Simulation summary

According to anisotropic Eliashberg theory in PBEsol, trigonal HfTeS (P-3m1) (remark: relaxed again to a volume 9% smaller than its try's) has a critical temperature within the anisotropic Migdal–Eliashberg formalism of 0.0 K.
At the anisotropic Eliashberg theory in PBEsol level, cubic Ru<sub>2</sub>NbTi (Fm-3m) shows a critical temperature within the anisotropic Migdal–Eliashberg formalism of 18.5 K.
At the anisotropic Eliashberg theory in PBEsol level, cubic GaCoV<sub>6</sub> (Pm-3) shows a critical temperature within the anisotropic Migdal–Eliashberg formalism of 16.4 K.
According to anisotropic Eliashberg theory in PBEsol, rhombohedral Al<sub>3</sub>Ca (R-3m) has a critical temperature within the anisotropic Migdal–Eliashberg formalism of 1.0 K.
According to anisotropic Eliashberg theory in PBEsol, Ti5ON4 (R-3m) has a critical temperature within the anisotropic Migdal–Eliashberg formalism of 20.9 K.
According to anisotropic Eliashberg theory in PBEsol, tetragonal AuBa<sub>2</sub>O<sub>4</sub> (I4/mmm) has a critical temperature within the anisotropic Migdal–Eliashberg formalism of 0.9 K.
According to anisotropic Eliashberg theory in PBEsol, rhombohedral AgSbTe<sub>3</sub> (R3m) has a critical temperature within the anisotropic Migdal–Eliashberg formalism of 3.4 K.
At the anisotropic Eliashberg theory in PBEsol level, La6MgIn (Fm-3m) shows a critical temperature within the anisotropic Migdal–Eliashberg formalism of 6.4 K.
At the anisotropic Eliashberg theory in PBEsol level, orthorhombic Na<sub>5</sub>C<sub>4</sub>S<sub>2</sub> (Cmcm) shows a critical temperature within the anisotropic Migdal–Eliashberg formalism of 3.4 K.
At the anisotropic Eliashberg theory in PBEsol level, rhombohedral Be<sub>4</sub>Au<sub>3</sub>Pd (R3) shows a critical temperature within the anisotropic Migdal–Eliashberg formalism of 1.6 K.
According to anisotropic Eliashberg theory in PBEsol, tetragonal TiZr<sub>3</sub>N<sub>4</sub> (I4/mmm) has a critical temperature within the anisotropic Migdal–Eliashberg formalism of 12.4 K.
According to anisotropic Eliashberg theory in PBEsol, Sc3ZrC3O (Pm-3m) has a critical temperature within the anisotropic Migdal–Eliashberg formalism of 2.7 K.
At the anisotropic Eliashberg theory in PBEsol level, hexagonal SnPb<sub>3</sub> (P6<sub>3</sub>/m) (remark: relaxed again into space group P6_3/mmc) shows a critical temperature within the anisotropic Migdal–Eliashberg formalism of 5.7 K.
At the anisotropic Eliashberg theory in PBEsol level, trigonal BaSi2 (P-3m1) shows a critical temperature within the anisotropic Migdal–Eliashberg formalism of 0.3 K. In the lab, it shows a superconducting temperature of 6.8 K (EuGe2 type).
At the anisotropic Eliashberg theory in PBEsol level, Nb2B2C (R-3m) shows a critical temperature within the anisotropic Migdal–Eliashberg formalism of 13.5 K.
According to anisotropic Eliashberg theory in PBEsol, Sc4Nb5C4N5 (P-3m1) has a critical temperature within the anisotropic Migdal–Eliashberg formalism of 10.7 K.
According to anisotropic Eliashberg theory in PBEsol, tetragonal Al<sub>7</sub>Ti (P4/mmm) has a critical temperature within the anisotropic Migdal–Eliashberg formalism of 5.8 K.
At the anisotropic Eliashberg theory in PBEsol level, monoclinic Zn<sub>2</sub>Ni<sub>4</sub>CoSi<sub>8</sub> (C2/m) shows a critical temperature within the anisotropic Migdal–Eliashberg formalism of 0.5 K.
At the anisotropic Eliashberg theory in PBEsol level, Th4CSe3 (R-3m) shows a critical temperature within the anisotropic Migdal–Eliashberg formalism of 0.2 K.
At the anisotropic Eliashberg theory in PBEsol level, AlB2-type tantalum diboride shows a critical temperature within the anisotropic Migdal–Eliashberg formalism of 11.7 K.
According to anisotropic Eliashberg theory in PBEsol, tetragonal PdLaSi<sub>3</sub> (I4mm) has a critical temperature within the anisotropic Migdal–Eliashberg formalism of 0.4 K. As measured, it has a superconducting temperature of 2.6 K (BaNiSn3 type).
At the anisotropic Eliashberg theory in PBEsol level, tetragonal Nb<sub>4</sub>Ti (I4/m) shows a critical temperature within the anisotropic Migdal–Eliashberg formalism of 18.4 K.
According to anisotropic Eliashberg theory in PBEsol, cubic Cu<sub>3</sub>MgH (Pm-3m) has a critical temperature within the anisotropic Migdal–Eliashberg formalism of 25.6 K.
According to anisotropic Eliashberg theory in PBEsol, orthorhombic Re<sub>4</sub>Mo<sub>3</sub>W (Pmm2) has a critical temperature within the anisotropic Migdal–Eliashberg formalism of 16.0 K.
According to anisotropic Eliashberg theory in PBEsol, monoclinic Mo<sub>2</sub>Nb<sub>2</sub>C<sub>3</sub> (C2/m) has a critical temperature within the anisotropic Migdal–Eliashberg formalism of 6.1 K.
At the anisotropic Eliashberg theory in PBEsol level, tetragonal MoNb<sub>2</sub>Ge<sub>2</sub> (P4/mbm) shows a critical temperature within the anisotropic Migdal–Eliashberg formalism of 3.9 K.
According to anisotropic Eliashberg theory in PBEsol, cubic Ni<sub>3</sub>CoH<sub>8</sub> (Pm-3m) has a critical temperature within the anisotropic Migdal–Eliashberg formalism of 0.0 K.
At the anisotropic Eliashberg theory in PBEsol level, tetragonal PdNb<sub>5</sub>Li<sub>2</sub> (P4/nmm) shows a critical temperature within the anisotropic Migdal–Eliashberg formalism of 8.3 K.
At the anisotropic Eliashberg theory in PBEsol level, tetragonal Ta<sub>4</sub>N<sub>5</sub> (I4/m) shows a critical temperature within the anisotropic Migdal–Eliashberg formalism of 4.9 K.
According to anisotropic Eliashberg theory in PBEsol, tetragonal Nb<sub>2</sub>ZrC<sub>3</sub> (I4/mmm) has a critical temperature within the anisotropic Migdal–Eliashberg formalism of 9.3 K.
According to anisotropic Eliashberg theory in PBEsol, hexagonal Al<sub>5</sub>Nb (P-62c) has a critical temperature within the anisotropic Migdal–Eliashberg formalism of 6.8 K.
At the anisotropic Eliashberg theory in PBEsol level, tetragonal Al<sub>2</sub>Zr<sub>3</sub> (P4<sub>2</sub>/mnm) shows a critical temperature within the anisotropic Migdal–Eliashberg formalism of 7.9 K.